{"compound": "Sb(BF4)F4", "space_group": "#14", "system": "neutral boron-site vacancy, in the boron-rich limit", "method": "r²SCAN+rVV10", "defect formation energy [eV]": 12.4}
{"compound": "GaAl2N3", "space_group": "Cmc21", "system": "neutral N vacancy, N-rich", "method": "r2SCAN meta-GGA", "defect formation energy [eV]": 5.2}
{"compound": "ordered Hf0.125Zr0.875N", "space_group": "#225", "system": "neutral nitrogen-site vacancy, in the nitrogen-rich limit", "method": "r2SCAN meta-GGA", "defect formation energy [eV]": 3.5}
{"compound": "Hf4ZnGa11", "space_group": "#99", "system": "neutral hafnium-site vacancy, in the hafnium-rich limit", "method": "r2SCAN meta-GGA", "defect formation energy [eV]": 1.9}
{"compound": "CuCdAlTe3", "space_group": "#8", "system": "neutral copper-site vacancy, in the copper-rich limit", "method": "r2SCAN meta-GGA", "defect formation energy [eV]": 0.2}
{"compound": "CaPtGa", "space_group": "#62", "system": "neutral platinum-site vacancy, in the platinum-rich limit", "method": "r2SCAN meta-GGA", "defect formation energy [eV]": 2.4}
{"compound": "lanthanum oxytelluride", "space_group": "#139", "system": "neutral lanthanum-site vacancy, in the lanthanum-rich limit", "method": "r2SCAN meta-GGA", "defect formation energy [eV]": 9.6}
{"compound": "CdAl2GeN4", "space_group": "#121", "system": "neutral nitrogen-site vacancy, in the nitrogen-rich limit", "method": "r2SCAN meta-GGA", "defect formation energy [eV]": 3.8}
{"compound": "K4Ni3O6", "space_group": "#1", "system": "neutral nickel-site vacancy, in the nickel-rich limit", "method": "r²SCAN+U", "defect formation energy [eV]": 3.8}
{"compound": "InTa2Se2S2", "space_group": "#44", "system": "neutral sulfur-site vacancy, in the sulfur-rich limit", "method": "r2SCAN meta-GGA", "defect formation energy [eV]": 3.2}
{"compound": "V3Mn4Al", "space_group": "Pmmm", "system": "neutral Mn vacancy, Mn-rich", "method": "r2SCAN meta-GGA", "defect formation energy [eV]": 1.9}
{"compound": "jimboite (manganese orthoborate)", "system": "neutral manganese-site vacancy, in the manganese-rich limit", "method": "r²SCAN+U", "defect formation energy [eV]": 3.5}
{"compound": "Au8Ga", "space_group": "Immm", "system": "neutral Ga vacancy, Ga-rich", "method": "r2SCAN meta-GGA", "defect formation energy [eV]": 0.4}
{"compound": "Ag2GaAlO4", "space_group": "Pc", "system": "neutral O vacancy, O-rich", "method": "HSE06 hybrid DFT", "defect formation energy [eV]": 3.7}
{"compound": "C15 CaNi2", "system": "neutral nickel-site vacancy, in the nickel-rich limit", "method": "r2SCAN meta-GGA", "defect formation energy [eV]": 1.3}
{"compound": "molybdenum sulfide selenide", "space_group": "#164", "system": "neutral molybdenum-site vacancy, in the molybdenum-rich limit", "method": "r²SCAN+rVV10", "defect formation energy [eV]": 6.4}
{"compound": "HfTa3C4", "space_group": "Pm-3m", "system": "neutral C vacancy, C-rich", "method": "r2SCAN meta-GGA", "defect formation energy [eV]": 0.6}
{"compound": "Ca2Bi2Se5", "space_group": "#164", "system": "neutral selenium-site vacancy, in the selenium-rich limit", "method": "r2SCAN meta-GGA", "defect formation energy [eV]": 2.1}
{"compound": "PdAsSe", "space_group": "P213", "system": "neutral Se vacancy, Se-rich", "method": "r2SCAN meta-GGA", "defect formation energy [eV]": 1.6}
{"compound": "ErPtSn", "space_group": "#189", "system": "neutral tin-site vacancy, in the tin-rich limit", "method": "r2SCAN meta-GGA", "defect formation energy [eV]": 2.3}
{"compound": "brownmillerite-type Ca2MnAlO5", "system": "neutral oxygen-site vacancy, in the oxygen-rich limit", "method": "r2SCAN meta-GGA", "defect formation energy [eV]": 4.1}
{"compound": "Fe3Ir", "space_group": "#225", "system": "neutral iron-site vacancy, in the iron-rich limit", "method": "r2SCAN meta-GGA", "defect formation energy [eV]": 1.8}
{"compound": "HgCdSeS", "space_group": "#160", "system": "neutral selenium-site vacancy, in the selenium-rich limit", "method": "r²SCAN+rVV10", "defect formation energy [eV]": 1.4}
{"compound": "InSnTe", "space_group": "R-3m", "system": "neutral Te vacancy, Te-rich", "method": "r²SCAN+rVV10", "defect formation energy [eV]": 2.6}